First-principles data

formula & space group & case & theory & remark & isotropic ³¹P hyperfine coupling a [MHz] & axial ³¹P hyperfine coupling b (A∥ = a + 2b) [MHz] \\
\hline
GaP & - & W_Ga defect, charge +1, spin 1, about Td symmetry, nucleus: P with 4 Ga at 2.35 to 2.37 Å, 4.54 Å from the atom with the most spin, mean of 12 alike & PBEsol on HSE06 geometries & the isotropic part lacks core polarization; in a test radical the isotropic part was over 25% off the all-electron value & 1.92 & -0.58 \\
zinc-blende InP & F-43m & C on P's site next to P on In's site, charge 0, spin 1/2, about Cs symmetry, nucleus: P with 3 In at 2.56 to 2.58 Å and 1 P at 2.60 Å, with the most spin & DD-PBE0 on HSE06 geometries & the isotropic part lacks core polarization & 690 & 59.4 \\
3C-SiC & - & P_Si–V_Si, 3C polytype, charge 0, spin 3/2, about Cs symmetry, nucleus: P with 4 C at 1.75 to 1.84 Å, part of the defect, 4.91 Å from the atom with the most spin & r²SCAN on HSE06 geometries & the isotropic part lacks core polarization & -13.8 & -0.38 \\